Relaxed structures from a DFT study of an extra Ar atom in amorphous W2N

They can include metastable forms, forms that only their symmetry keeps from distorting, and reference structures, such as a clean host or a free molecule. Many lattices were held, and may come from another functional. Learned potentials proposed many of the starting structures, and made any amorphous part.

A cell of the glass after its guest was taken out (36 N and 72 W atoms), relaxed in r2SCAN:
108
Lattice="11.2979 0.0015 0.185 0.0006 11.2636 0.0506 0.1836 0.0491 11.0177" pbc="T T T"
W 3.088 0.779 0.163
N 3.493 10.047 0.18
N 7.224 0.602 0.562
N 7.146 7.842 0.573
W 6.752 9.838 0.58
W 10.651 4.357 0.673
N 2.002 8.026 0.695
N 7.202 3.147 0.765
W 3.448 5.374 0.947
N 1.289 5.169 1.098
W 8.558 6.475 1.145
W 10.924 1.198 1.155
W 0.271 7.053 1.166
W 1.645 9.89 1.333
W 1.666 3.102 1.429
W 5.909 4.566 1.54
W 5.676 1.57 1.568
N 8.538 9.824 1.665
W 5.604 7.404 1.78
W 4.466 9.944 2.032
N 11.1 10.617 2.006
W 8.246 0.48 2.251
W 8.375 4.036 2.324
N 9.389 2.08 2.558
W 2.934 7.742 2.597
W 10.181 8.853 2.609
N 0.8 1.679 2.687
W 3.006 0.905 2.757
W 3.857 3.33 2.942
N 8.651 7.546 3.097
W 1.714 5.33 3.216
W 10.188 5.951 3.325
N 6.797 1.563 3.356
W 10.677 3.338 3.484
W 7.227 6.207 3.644
W 7.574 9.341 3.597
W 0.549 11.044 3.62
W 4.536 5.767 3.666
W 5.474 0.14 3.925
W 0.754 7.988 4.153
N 8.853 11.037 4.199
W 6.194 3.319 4.312
W 8.489 1.939 4.498
W 1.486 2.606 4.536
W 5.159 8.361 4.504
W 2.848 9.814 4.494
N 2.156 0.63 4.737
W 8.555 4.576 5.224
W 9.431 7.509 5.212
N 6.407 9.986 5.184
W 0.294 5.188 5.417
W 2.876 6.952 5.419
N 0.847 9.764 5.393
W 10.044 10.032 5.409
W 3.308 4.287 5.461
W 3.806 1.597 5.574
N 7.684 6.589 6.004
W 5.723 5.876 6.105
W 10.543 2.685 6.215
N 6.803 4.014 6.259
W 0.764 0.481 6.44
N 8.651 1.522 6.397
W 4.685 10.444 6.41
W 7.204 8.554 6.504
N 8.715 9.983 7.016
N 9.513 4.288 7.101
W 1.978 9.197 7.088
N 5.041 1.196 7.219
W 5.173 3.364 7.252
N 2.739 7.307 7.442
W 1.626 3.344 7.474
W 9.188 6.25 7.576
W 0.767 6.597 7.591
W 4.721 7.846 7.593
W 9.635 0.379 7.708
W 8.084 2.963 7.719
N 5.897 9.576 7.791
W 3.4 5.386 7.971
W 10.171 8.715 8.023
W 3.197 0.796 8.192
N 1.249 1.33 8.16
N 7.544 5.752 8.702
W 7.659 9.98 8.822
N 7.949 1.274 8.933
W 10.499 3.959 8.902
N 2.325 10.066 8.856
N 6.534 3.462 8.951
W 5.837 1.459 9.119
W 4.448 10.016 9.224
W 5.637 5.457 9.289
W 0.467 10.883 9.317
N 9.758 10.387 9.393
N 5.639 7.434 9.469
W 7.764 7.621 9.631
W 3.627 3.263 9.795
W 1.25 8.409 9.838
W 1.128 2.238 9.946
W 1.564 5.148 9.955
N 3.167 6.375 10.011
W 10.406 6.579 10.022
N 6.135 10.797 9.951
W 8.1 4.606 10.328
W 8.608 2.022 10.65
N 10.488 2.636 10.665
N 4.936 1.865 10.783
N 4.95 4.438 10.847
W 4.056 7.987 10.775
W 9.94 9.025 10.867

A cell of the glass with one added Ar atom (1 Ar, 36 N and 72 W atoms), relaxed in r2SCAN:
109
Lattice="11.3429 0.0958 0.1849 0.0939 11.2047 -0.1757 0.1806 -0.1729 11.2109" pbc="T T T"
N 9.045 7.487 0.219
W 5.465 9.509 0.25
W 11.112 0.244 0.428
W 10.458 6.019 0.431
W 10.273 2.854 0.544
W 7.543 6.066 0.514
W 2.022 6.354 0.646
W 0.793 8.79 0.613
W 1.732 1.997 0.658
W 4.872 6.526 0.744
W 3.485 4.004 0.783
N 9.179 0.736 1.105
W 4.732 1.42 1.105
W 7.631 2.454 1.069
N 10.432 9.68 1.244
N 7.335 9.603 1.313
N 4.169 10.59 1.603
W 0.891 4.321 1.925
W 8.699 8.294 1.934
W 3.348 8.655 1.879
N 1.623 7.735 2.209
W 5.886 4.148 2.346
W 2.081 11.136 2.307
N 9.365 2.99 2.363
W 8.964 4.984 2.438
W 7.545 0.202 2.456
N 4.438 7.04 2.768
W 10.383 11.052 2.75
W 6.522 6.809 2.916
W 11.273 6.866 2.861
W 3.002 2.626 3.028
W 3.24 5.385 3.036
W 11.361 2.253 3.167
N 10.018 8.257 3.436
N 0.664 10.106 3.369
N 6.189 10.962 3.442
W 5.479 1.609 3.695
N 1.173 5.559 3.684
W 4.553 10.065 3.801
N 8.808 0.807 3.891
W 8.06 2.705 3.877
N 1.701 1.343 4.002
N 6.188 3.407 4.295
N 2.79 4.016 4.522
N 8.71 4.764 4.532
W 8.954 6.884 4.523
W 1.925 9.315 4.622
Ar 8.043 9.555 4.604
W 4.146 7.43 4.743
W 10.829 4.858 4.77
W 6.763 5.32 4.858
N 10.539 2.85 4.968
N 5.579 8.817 5.007
W 10.698 9.496 4.979
W 3.127 0.552 5.281
N 2.241 7.518 5.291
W 1.176 2.841 5.394
W 4.515 3.658 5.414
W 9.868 1.012 5.685
W 2.174 5.575 5.679
N 8.08 2.212 5.85
N 9.956 7.775 6.034
W 6.549 7.482 6.207
N 3.104 2.385 6.329
N 0.352 1.265 6.374
W 5.471 10.199 6.531
N 10.039 5.212 6.629
N 7.398 10.418 6.822
N 10.386 10.411 6.763
W 1.206 10.679 6.811
W 8.828 3.635 6.997
W 4.713 5.868 6.959
W 4.735 1.518 7.243
W 7.373 1.092 7.311
N 1.157 6.617 7.344
W 2.711 8.064 7.291
W 11.288 8.351 7.399
W 0.282 4.735 7.505
W 8.827 6.708 7.477
W 2.942 3.692 7.824
W 10.626 2.196 8.051
N 7.756 5.021 8.125
W 6.145 3.664 8.22
W 7.819 9.195 8.246
W 3.347 10.789 8.245
N 1.02 3.07 8.469
N 4.265 7.024 8.659
W 5.209 8.849 8.671
W 10.102 10.777 8.72
W 6.528 6.381 9.085
W 1.188 9.524 9.348
W 1.362 1.205 9.416
W 1.129 6.717 9.4
W 8.321 1.926 9.61
W 9.91 7.739 9.595
W 3.947 5.224 9.7
N 6.515 9.956 9.683
W 5.908 0.801 9.822
W 3.768 2.241 9.805
W 8.762 4.499 9.792
N 9.033 9.469 9.9
N 10.405 1.38 9.994
W 1.313 4.107 10.233
W 3.329 7.997 10.286
N 10.638 4.173 10.443
W 6.068 3.751 10.769
N 6.443 7.401 10.901
W 7.988 10.826 10.901
W 3.126 10.695 10.975

A cell of the glass after its guest was taken out (36 N and 72 W atoms), relaxed in r2SCAN:
108
Lattice="11.3429 0.0958 0.1849 0.0939 11.2047 -0.1757 0.1806 -0.1729 11.2109" pbc="T T T"
W 5.424 9.47 0.143
N 8.977 7.565 0.273
W 11.123 0.286 0.472
W 10.283 2.904 0.528
W 7.491 6.119 0.531
W 10.414 6.103 0.455
W 1.723 2.025 0.614
W 2.018 6.38 0.633
W 0.791 8.843 0.606
W 3.475 4.029 0.787
W 4.855 6.53 0.862
N 9.131 0.685 1.161
W 4.722 1.397 1.198
W 7.652 2.378 1.181
N 7.272 9.686 1.294
N 10.412 9.677 1.27
N 4.21 10.612 1.574
W 3.301 8.701 1.825
W 0.866 4.359 1.936
W 8.634 8.37 2.015
N 1.601 7.774 2.223
N 9.348 3.014 2.314
W 2.068 11.155 2.26
W 5.899 4.171 2.36
W 8.899 5.011 2.442
W 7.581 0.141 2.607
N 4.313 7.083 2.775
W 10.408 11.02 2.776
W 11.252 6.91 2.873
W 3.029 2.638 3.014
W 11.405 2.27 3.135
W 3.195 5.377 3.063
W 6.463 7.113 3.103
N 0.684 10.132 3.412
N 9.953 8.304 3.491
W 5.527 1.582 3.731
N 1.123 5.575 3.706
N 6.283 10.947 3.676
W 4.578 10.008 3.75
N 8.883 0.793 3.961
N 1.731 1.343 3.981
W 8.17 2.722 3.954
N 6.229 3.385 4.283
N 2.753 3.998 4.543
N 8.692 4.822 4.513
W 8.936 6.93 4.578
W 1.972 9.305 4.602
N 5.766 8.616 4.667
W 10.807 4.827 4.779
W 6.738 5.339 4.803
W 4.152 7.361 4.809
N 10.421 2.77 4.861
W 10.707 9.444 4.984
W 3.145 0.531 5.256
N 2.228 7.498 5.285
W 1.105 2.82 5.386
W 4.512 3.643 5.388
W 2.152 5.552 5.709
W 9.83 0.865 5.82
N 8.065 2.144 5.909
W 6.649 7.52 6.139
N 9.953 7.782 6.067
N 3.099 2.371 6.29
W 5.682 10.251 6.286
N 0.322 1.261 6.384
N 7.636 10.279 6.452
N 9.988 5.173 6.641
N 10.473 10.339 6.804
W 1.256 10.683 6.828
W 8.755 3.603 7.036
W 4.742 5.867 6.956
W 4.803 1.495 7.127
W 2.655 8.1 7.26
W 7.556 0.932 7.39
N 1.139 6.645 7.38
W 0.272 4.776 7.493
W 8.818 6.69 7.517
W 11.203 8.37 7.475
W 2.953 3.609 7.849
W 10.578 2.226 8.084
W 7.851 9.26 8.142
N 7.733 5.005 8.168
W 3.454 10.815 8.153
W 6.159 3.561 8.275
W 5.222 8.845 8.421
N 1.005 3.104 8.462
N 4.322 6.986 8.658
W 10.098 10.844 8.72
W 6.499 6.369 9.073
W 1.215 9.579 9.348
W 1.399 1.246 9.367
W 1.109 6.807 9.439
W 5.839 0.569 9.531
W 9.831 7.805 9.621
N 6.53 9.8 9.628
W 3.941 5.199 9.703
W 8.264 1.931 9.759
W 8.731 4.525 9.84
W 3.839 2.191 9.855
N 9.022 9.58 9.899
N 10.321 1.43 10.027
W 1.299 4.148 10.246
W 3.369 7.955 10.229
N 10.626 4.247 10.456
W 6.096 3.74 10.837
N 6.401 7.377 10.901
W 3.153 10.683 10.904
W 7.894 10.841 10.909

A cell of the glass after its guest was taken out (36 N and 72 W atoms), relaxed in r2SCAN:
108
Lattice="11.3429 0.0958 0.1849 0.0939 11.2047 -0.1757 0.1806 -0.1729 11.2109" pbc="T T T"
N 9.039 7.503 0.059
W 5.395 9.295 0.199
W 10.54 6.164 0.288
W 11.1 0.279 0.518
W 10.344 3.003 0.518
W 7.555 6.071 0.488
W 0.845 8.792 0.54
W 1.788 2.004 0.621
W 2.085 6.311 0.586
W 3.603 3.937 0.835
W 4.93 6.487 0.892
N 10.442 9.646 1.051
W 4.888 1.173 1.349
N 7.233 9.351 1.337
W 7.614 2.067 1.427
N 3.995 10.53 1.516
N 8.802 0.387 1.6
W 0.933 4.324 1.88
W 8.867 8.273 1.853
W 3.37 8.571 1.919
W 6.11 4.274 2.247
W 9.135 4.968 2.218
N 1.613 7.757 2.159
N 9.344 2.842 2.316
W 2.085 11.141 2.289
W 11.249 6.925 2.765
N 4.496 7.025 2.813
W 10.452 10.573 2.801
W 7.546 10.764 2.809
W 6.365 8.17 2.884
W 11.332 2.227 3.054
W 3.102 2.616 3.059
W 3.183 5.395 3.074
N 10.124 8.481 3.419
W 4.681 10.416 3.525
N 1.155 5.652 3.65
N 0.731 10.141 3.592
W 5.706 1.76 3.788
N 1.713 1.369 3.937
W 8.231 3.022 4.07
N 8.661 5.025 4.193
N 9.061 10.914 4.218
N 6.267 3.678 4.252
W 8.836 7.035 4.274
N 6.264 0.007 4.518
N 2.703 4.027 4.528
W 10.809 4.933 4.648
W 2.128 9.455 4.627
N 5.48 8.808 4.692
N 10.395 2.93 4.779
W 4.363 7.109 4.829
W 3.095 0.559 5.288
W 1.062 2.852 5.292
W 4.496 3.779 5.342
W 6.844 5.329 5.326
N 2.525 7.643 5.323
W 9.787 1.167 5.528
W 8.937 9.357 5.488
W 2.154 5.638 5.735
N 7.995 2.038 5.793
N 9.964 7.596 5.85
W 6.625 7.727 6.125
W 5.785 10.451 6.231
N 0.25 1.317 6.327
N 3.088 2.443 6.263
N 9.973 5.089 6.493
N 7.772 10.543 6.541
N 10.473 10.316 6.712
W 1.117 10.79 6.826
W 8.603 3.59 6.931
W 4.757 1.618 7.138
W 4.625 5.898 7.173
N 1.005 6.683 7.199
W 8.828 6.611 7.334
W 2.527 8.168 7.295
W 11.043 8.406 7.266
W 0.216 4.693 7.432
W 7.624 1.115 7.584
W 2.931 3.68 7.833
W 3.468 10.808 8.045
W 10.51 2.154 8.063
W 6.151 3.688 8.174
N 7.825 4.993 8.187
W 7.751 9.376 8.184
N 0.969 3.051 8.398
W 5.138 8.807 8.495
W 10.1 10.802 8.783
W 6.672 6.439 9.024
N 4.626 6.89 8.955
W 1.114 6.816 9.299
W 1.172 9.564 9.289
W 1.32 1.197 9.369
W 9.786 7.866 9.428
W 5.885 0.472 9.489
N 6.459 9.754 9.718
W 3.855 2.148 9.786
W 8.85 4.495 9.808
W 4.061 5.095 9.751
N 8.964 9.622 9.933
W 8.33 1.926 9.972
N 10.376 1.369 10.135
W 1.412 4.081 10.193
W 3.358 7.93 10.254
N 10.749 4.29 10.368
W 3.092 10.658 10.845
W 6.208 3.622 10.879
N 6.466 7.296 10.884
W 7.77 10.759 11.122

A cell of the glass after its guest was taken out (36 N and 72 W atoms), relaxed in r2SCAN:
108
Lattice="11.3429 0.0958 0.1849 0.0939 11.2047 -0.1757 0.1806 -0.1729 11.2109" pbc="T T T"
N 9.072 7.521 0.125
W 5.415 9.291 0.162
W 10.55 6.126 0.286
W 11.104 0.302 0.522
W 10.347 3.017 0.522
W 7.595 6.103 0.465
W 1.803 2.012 0.618
W 2.094 6.333 0.607
W 0.848 8.816 0.56
W 3.619 3.963 0.852
W 4.982 6.472 0.93
N 10.442 9.661 1.077
W 4.845 1.193 1.328
N 7.261 9.39 1.311
W 7.63 2.119 1.462
N 4.02 10.528 1.503
N 8.811 0.429 1.577
W 0.951 4.351 1.864
W 8.869 8.298 1.907
W 3.394 8.575 1.892
N 1.637 7.755 2.155
N 9.354 2.894 2.332
W 9.266 5.019 2.293
W 2.105 11.13 2.281
W 6.209 4.311 2.428
W 11.263 6.948 2.844
N 4.516 7.044 2.83
W 10.473 10.615 2.806
W 7.568 10.783 2.795
W 6.392 8.247 2.871
W 11.357 2.227 3.05
W 3.078 2.616 3.056
W 3.224 5.399 3.081
N 10.1 8.474 3.502
W 4.679 10.388 3.548
N 7.758 5.216 3.649
N 1.198 5.641 3.642
N 0.742 10.135 3.567
W 5.67 1.698 3.735
N 1.718 1.345 3.939
W 8.217 3.154 4.093
N 9.083 10.956 4.213
W 8.863 6.902 4.302
N 6.205 3.522 4.38
N 6.281 -0.004 4.505
N 2.717 4.02 4.539
W 10.867 4.91 4.648
W 2.119 9.449 4.633
N 5.531 8.829 4.701
N 10.403 2.938 4.75
W 4.304 7.226 4.831
W 3.084 0.529 5.309
W 1.087 2.837 5.322
N 2.444 7.624 5.318
W 4.454 3.701 5.422
W 6.746 5.25 5.38
W 8.954 9.306 5.385
W 9.838 1.182 5.526
W 2.165 5.62 5.749
N 8.063 2.055 5.763
N 9.979 7.555 5.849
W 6.649 7.717 6.114
W 5.833 10.468 6.23
N 0.266 1.303 6.338
N 3.034 2.4 6.304
N 9.967 5.079 6.449
N 7.842 10.532 6.505
N 10.469 10.287 6.716
W 8.592 3.621 6.894
W 1.101 10.779 6.867
W 4.572 5.956 7.134
W 4.733 1.59 7.169
N 0.979 6.675 7.208
W 8.805 6.588 7.301
W 2.506 8.133 7.307
W 10.999 8.391 7.28
W 0.207 4.687 7.403
W 7.643 1.118 7.556
W 2.927 3.662 7.876
W 3.466 10.719 8.027
W 10.513 2.157 8.06
W 7.785 9.374 8.145
W 6.152 3.647 8.223
N 7.809 4.976 8.182
N 0.974 3.043 8.402
W 5.175 8.782 8.449
W 10.081 10.813 8.81
W 6.673 6.425 9.013
N 4.646 6.883 8.957
W 1.127 6.825 9.309
W 1.149 9.559 9.313
W 1.335 1.194 9.375
W 5.898 0.455 9.46
W 9.764 7.811 9.451
N 6.483 9.735 9.68
W 3.895 2.151 9.821
W 8.866 4.52 9.789
W 4.072 5.121 9.771
N 8.966 9.582 9.929
W 8.314 1.926 9.985
N 10.381 1.405 10.122
W 1.427 4.086 10.184
W 3.375 7.94 10.239
N 10.766 4.279 10.349
W 3.105 10.652 10.828
W 6.226 3.634 10.926
N 6.499 7.298 10.869
W 7.814 10.758 11.088

A cell of the glass after its guest was taken out (36 N and 72 W atoms), relaxed in r2SCAN:
108
Lattice="11.3429 0.0958 0.1849 0.0939 11.2047 -0.1757 0.1806 -0.1729 11.2109" pbc="T T T"
N 9.088 7.527 0.213
W 5.361 9.264 0.159
W 11.158 0.352 0.346
W 10.53 6.087 0.329
W 10.291 3.037 0.528
W 7.63 6.124 0.457
W 0.737 8.767 0.494
W 1.809 2.011 0.617
W 2.104 6.311 0.659
W 3.647 3.936 0.868
W 4.962 6.525 0.866
N 10.42 9.776 1.012
W 4.834 1.067 1.214
N 7.201 9.432 1.319
W 7.501 2.141 1.527
N 4.005 10.439 1.518
N 8.638 0.476 1.631
W 0.968 4.314 1.867
W 8.837 8.371 1.951
W 3.303 8.5 1.952
N 1.51 7.771 2.061
N 9.307 2.942 2.317
W 2.076 11.129 2.251
W 9.189 5.064 2.357
W 6.174 4.572 2.613
W 10.334 10.85 2.661
W 6.383 8.166 2.786
W 11.231 6.881 2.885
W 7.542 10.775 2.863
W 11.321 2.198 2.991
W 3.325 5.473 3.042
N 5.231 6.382 2.97
W 3.089 2.57 3.084
N 0.591 10.142 3.393
N 10.088 8.383 3.477
W 5.657 1.751 3.624
N 1.246 5.604 3.594
W 4.657 10.317 3.566
N 1.699 1.318 3.934
N 7.844 5.263 3.88
W 8.201 3.156 4.108
N 9.079 10.884 4.252
N 6.196 3.506 4.44
W 8.828 7.025 4.41
N 6.202 0.061 4.501
N 2.81 4.029 4.494
W 4.117 7.549 4.485
W 10.927 4.889 4.65
W 1.925 9.42 4.574
N 10.457 2.932 4.713
N 5.681 8.801 4.676
W 10.566 9.591 5.087
N 2.296 7.612 5.233
W 3.043 0.483 5.345
W 1.141 2.836 5.325
W 9.832 1.202 5.454
W 4.474 3.635 5.507
W 6.751 5.149 5.58
W 2.255 5.617 5.692
N 8.039 2.05 5.779
N 9.906 7.833 5.918
W 6.556 7.654 6.124
W 5.722 10.452 6.219
N 0.23 1.279 6.318
N 3.015 2.359 6.328
N 9.957 5.161 6.401
N 7.649 10.43 6.555
W 1.116 10.747 6.838
W 8.662 3.632 6.914
W 4.585 6.086 7.029
N 10.461 10.235 6.995
W 4.713 1.572 7.204
W 2.56 8.153 7.206
N 1.084 6.648 7.258
W 8.775 6.629 7.301
W 0.208 4.717 7.369
W 7.671 1.055 7.529
W 11.073 8.295 7.505
W 2.922 3.713 7.846
W 10.54 2.138 8.041
W 7.703 9.297 8.134
W 3.436 10.801 8.118
W 6.128 3.663 8.222
N 7.808 4.968 8.177
N 0.964 3.067 8.39
W 5.126 8.772 8.463
N 4.642 6.845 8.94
W 10.029 10.801 8.878
W 6.654 6.39 9.038
W 1.383 1.222 9.327
W 1.151 6.726 9.343
W 1.2 9.527 9.285
W 5.883 0.504 9.478
W 9.674 7.753 9.512
N 6.44 9.777 9.673
W 8.828 4.528 9.798
W 4.069 5.116 9.768
W 8.283 1.906 9.939
W 3.878 2.175 9.864
N 8.883 9.554 9.937
N 10.353 1.429 10.098
W 1.405 4.082 10.17
W 3.32 7.919 10.2
N 10.739 4.268 10.355
N 6.502 7.317 10.851
W 3.049 10.619 10.85
W 6.235 3.635 10.991
W 7.719 10.794 11.12

A cell of the glass with one added Ar atom (1 Ar, 36 N and 72 W atoms), relaxed in r2SCAN:
109
Lattice="11.3429 0.0958 0.1849 0.0939 11.2047 -0.1757 0.1806 -0.1729 11.2109" pbc="T T T"
W 5.377 9.377 -0.001
N 9.033 7.512 0.23
W 10.492 6.101 0.331
W 10.895 0.291 0.443
W 7.583 6.104 0.434
W 10.228 3.044 0.519
W 2.087 6.354 0.6
W 0.688 8.788 0.604
W 1.673 2.012 0.664
W 4.876 6.563 0.726
W 3.543 3.949 0.816
N 10.276 9.65 1.012
N 7.217 9.555 1.21
W 4.805 1.362 1.285
N 4.284 10.548 1.258
N 8.957 0.542 1.404
W 7.564 2.138 1.465
W 3.308 8.706 1.85
W 0.882 4.42 1.882
W 8.713 8.389 1.937
N 1.637 7.714 2.037
N 9.265 3.009 2.34
W 1.589 11.091 2.35
W 9.134 5.11 2.367
W 6.082 4.424 2.608
N 5.303 6.302 2.648
W 6.194 8.256 2.585
W 7.515 11.056 2.632
W 10.41 10.598 2.754
W 11.221 7.029 2.864
W 3.219 5.359 3.031
W 11.281 2.292 3.09
W 2.98 2.567 3.05
W 4.775 10.558 3.287
N 9.948 8.622 3.524
N 1.181 5.686 3.611
N 2.896 9.928 3.604
W 5.586 1.778 3.743
N 7.79 5.271 3.879
N 1.643 1.308 3.981
W 8.125 3.165 4.129
N 8.943 11.069 4.06
W 8.872 7.001 4.407
N 5.458 8.721 4.433
N 6.289 0.044 4.467
N 6.179 3.563 4.508
N 2.593 3.964 4.482
W 4.723 6.808 4.538
Ar 0.999 8.36 4.576
N 10.307 3.083 4.732
W 10.847 5.011 4.663
W 9.828 1.207 5.321
W 0.957 2.766 5.343
W 3.019 0.512 5.38
W 4.348 3.697 5.399
W 9.368 9.603 5.444
W 6.66 5.28 5.6
W 3.726 9.294 5.677
N 8.019 2.004 5.78
W 2.102 5.461 5.757
N 3.208 7.173 5.821
N 9.992 7.594 5.945
W 6.626 8.03 6.115
N 7.67 9.985 6.202
W 5.764 10.73 6.17
N 0.19 1.12 6.253
N 2.926 2.355 6.298
N 9.841 5.061 6.432
N 10.662 10.096 6.926
W 1.218 10.682 6.912
W 8.617 3.493 6.98
W 4.482 6.027 7.102
W 4.665 1.684 7.194
N 1.004 6.568 7.28
W 8.687 6.618 7.284
W 7.77 0.88 7.465
W 11.007 8.221 7.479
W 11.431 4.769 7.575
W 2.461 8.075 7.557
W 2.851 3.703 7.847
W 10.56 2.077 7.971
N 7.704 4.99 8.069
W 6.074 3.671 8.246
W 7.755 9.343 8.152
W 3.409 10.822 8.231
W 5.154 8.771 8.288
N 0.922 3.041 8.4
W 10.08 10.784 8.839
W 6.569 6.408 9.006
N 4.543 6.962 8.955
W 5.886 0.608 9.368
W 1.247 1.177 9.438
W 1.045 6.755 9.411
W 1.096 9.563 9.398
W 9.665 7.703 9.518
N 6.435 9.845 9.566
W 8.781 4.573 9.736
W 3.994 5.138 9.714
W 8.269 1.964 9.803
W 3.833 2.195 9.889
N 8.905 9.488 9.917
N 10.321 1.443 10.078
W 1.349 4.083 10.177
W 3.31 8.098 10.224
N 10.671 4.27 10.35
N 6.488 7.343 10.822
W 6.205 3.645 10.974
W 7.831 10.816 10.953
W 2.904 10.713 11.081

A cell of the glass after its guest was taken out (36 N and 72 W atoms), relaxed in r2SCAN:
108
Lattice="11.3429 0.0958 0.1849 0.0939 11.2047 -0.1757 0.1806 -0.1729 11.2109" pbc="T T T"
W 5.367 9.368 0.003
N 9.041 7.532 0.24
W 10.504 6.112 0.345
W 7.591 6.117 0.433
W 10.913 0.294 0.464
W 10.238 3.041 0.527
W 2.085 6.368 0.634
W 0.704 8.801 0.609
W 1.687 2.001 0.66
W 4.871 6.57 0.721
W 3.549 3.949 0.811
N 10.293 9.649 1.046
N 7.224 9.55 1.217
W 4.805 1.354 1.279
N 4.269 10.539 1.265
N 8.959 0.538 1.391
W 7.564 2.128 1.474
W 0.901 4.411 1.888
W 3.3 8.696 1.875
W 8.749 8.4 1.964
N 1.61 7.752 2.107
N 9.265 3.004 2.343
W 9.128 5.106 2.361
W 1.623 11.069 2.38
W 6.094 4.433 2.605
N 5.324 6.312 2.636
W 6.204 8.271 2.597
W 7.525 11.044 2.632
W 10.439 10.597 2.784
W 11.226 7.012 2.87
W 2.982 2.532 3.043
W 3.234 5.336 3.021
W 11.286 2.289 3.093
W 4.735 10.569 3.295
N 10.077 8.621 3.552
W 5.605 1.777 3.748
N 1.191 5.72 3.655
N 2.829 9.867 3.659
N 7.797 5.277 3.885
N 1.63 1.307 3.992
W 8.126 3.175 4.136
N 8.957 11.09 4.065
W 8.882 7.008 4.399
N 5.452 8.738 4.436
N 6.282 0.028 4.452
N 6.174 3.572 4.502
N 2.599 3.956 4.467
W 4.719 6.819 4.515
N 10.31 3.08 4.733
W 10.851 5.008 4.666
W 9.826 1.224 5.339
W 0.963 2.764 5.35
W 3.012 0.521 5.373
W 4.344 3.704 5.398
W 9.398 9.583 5.417
W 6.654 5.297 5.591
W 3.666 9.278 5.621
W 2.057 5.471 5.712
N 8.009 2.01 5.786
N 3.16 7.171 5.754
N 10.039 7.576 5.91
W 6.629 8.03 6.106
W 5.762 10.703 6.145
N 7.692 9.984 6.203
N 0.19 1.128 6.266
N 2.931 2.362 6.299
N 9.836 5.053 6.433
N 10.617 10.121 6.937
W 1.185 10.65 6.863
W 8.603 3.498 6.988
W 4.456 6.052 7.085
W 4.671 1.668 7.183
N 0.996 6.551 7.289
W 8.697 6.616 7.278
W 11.016 8.233 7.439
W 7.746 0.879 7.472
W 2.422 8.079 7.486
W 11.424 4.769 7.576
W 2.854 3.707 7.849
W 10.549 2.086 7.982
N 7.712 4.999 8.089
W 7.751 9.332 8.151
W 3.384 10.825 8.195
W 6.065 3.683 8.252
W 5.129 8.776 8.269
N 0.923 3.047 8.404
N 4.55 6.962 8.943
W 10.068 10.787 8.853
W 6.57 6.417 9
W 5.87 0.584 9.359
W 1.246 1.179 9.436
W 1.056 6.759 9.405
W 1.097 9.566 9.388
W 9.684 7.708 9.524
N 6.424 9.827 9.562
W 3.993 5.147 9.707
W 8.261 1.963 9.807
W 8.788 4.576 9.751
W 3.832 2.196 9.883
N 8.905 9.487 9.922
N 10.319 1.441 10.091
W 1.354 4.087 10.187
W 3.3 8.086 10.211
N 10.678 4.277 10.364
N 6.488 7.343 10.82
W 6.206 3.647 10.98
W 7.821 10.811 10.959
W 2.92 10.703 11.064

A cell of the glass after its guest was taken out (36 N and 72 W atoms), relaxed in r2SCAN:
108
Lattice="11.3429 0.0958 0.1849 0.0939 11.2047 -0.1757 0.1806 -0.1729 11.2109" pbc="T T T"
W 5.362 9.36 0.076
N 9.078 7.606 0.189
W 10.519 6.138 0.315
W 7.589 6.228 0.423
W 10.258 2.986 0.546
W 0.802 8.809 0.514
W 11.015 0.303 0.592
W 1.747 2.02 0.643
W 2.114 6.347 0.587
W 3.575 3.964 0.803
W 4.933 6.57 0.84
N 10.428 9.646 1.158
W 4.8 1.334 1.273
N 7.221 9.52 1.287
N 8.968 0.518 1.35
N 4.041 10.6 1.398
W 7.57 2.07 1.524
W 3.322 8.626 1.827
W 0.916 4.372 1.859
W 8.776 8.387 1.952
N 1.599 7.777 2.07
N 9.288 2.975 2.342
W 9.155 5.074 2.301
W 2.097 11.143 2.324
W 6.013 4.365 2.618
W 6.244 8.17 2.653
W 7.63 10.997 2.683
W 11.237 6.977 2.821
N 5.196 6.271 2.852
W 10.632 10.577 2.909
W 3.095 2.583 3.034
W 3.25 5.333 3.041
W 11.352 2.266 3.09
W 4.738 10.454 3.344
N 10.033 8.476 3.541
N 1.19 5.662 3.58
N 0.861 10.142 3.553
N 7.726 5.194 3.734
W 5.648 1.698 3.836
N 1.693 1.367 3.948
W 8.119 3.132 4.103
N 9.142 10.969 4.202
W 8.865 6.886 4.342
N 6.455 11.116 4.282
N 6.154 3.518 4.537
N 2.616 3.992 4.526
N 5.435 8.701 4.484
W 10.877 4.959 4.643
N 10.348 3.019 4.729
W 4.427 6.889 4.705
W 3.119 0.613 5.309
N 2.6 7.594 5.282
W 1.024 2.821 5.396
W 4.353 3.721 5.427
W 9.09 9.303 5.395
W 9.853 1.241 5.464
W 6.771 5.263 5.522
W 3.648 9.31 5.585
W 2.103 5.677 5.676
N 8.059 2.061 5.799
N 10.042 7.492 5.852
W 6.644 7.884 5.991
W 5.876 10.707 6.183
N 0.25 1.205 6.327
N 2.969 2.41 6.334
N 9.928 5.045 6.452
N 7.905 10.488 6.469
W 1.188 10.613 6.733
N 10.517 10.194 6.784
W 8.581 3.613 6.962
W 4.552 5.801 7.102
W 4.741 1.646 7.197
N 0.961 6.588 7.22
W 8.745 6.574 7.236
W 10.991 8.311 7.337
W 0.169 4.647 7.392
W 2.467 8 7.435
W 7.747 1.081 7.573
W 2.885 3.652 7.925
W 10.512 2.118 8.041
W 7.76 9.36 8.123
W 3.385 10.825 8.087
N 7.782 5 8.223
W 5.142 8.802 8.188
W 6.128 3.659 8.317
N 0.933 3.03 8.434
N 4.532 6.944 8.802
W 10.088 10.779 8.805
W 6.602 6.466 8.965
W 1.04 6.795 9.346
W 1.136 9.574 9.294
W 5.831 0.441 9.379
W 1.245 1.169 9.402
W 9.703 7.753 9.475
N 6.402 9.725 9.592
W 8.786 4.535 9.845
W 4.017 5.177 9.752
W 3.897 2.224 9.906
N 8.923 9.553 9.904
W 8.255 1.93 9.986
N 10.322 1.401 10.126
W 1.358 4.102 10.19
W 3.357 8.012 10.181
N 10.689 4.253 10.409
N 6.465 7.386 10.786
W 3.052 10.721 10.854
W 6.254 3.714 11.049
W 7.796 10.786 11.017
